orthorhombic ordered CdS0.25Se0.25Te0.5 (space group Pmmm) by DFT-HSE06 -> computed band gap 0.00 eV
tetragonal ordered RhIn$_{0.2}$Al$_{0.8}$ (space group P4/mmm), (101) slab, 8.7 Å film by optB86b-vdW (remark: doubtful: it includes the strain energy of another functional's geometry) -> surface formation energy 2.59 J m⁻²
fcc Zr, (110) slab, 11.0 Å film by DFT (LDA) -> computed band gap 0.00 eV [expt.: bulk Zr (hexagonal, P63/mmc): band gap = 0 eV (a metal, no gap)]
tetragonal Rh$_5$Cu (space group P4/mmm), (110) slab, 5.7 Å film by DFT-PBEsol -> surface formation energy 2.69 J m⁻²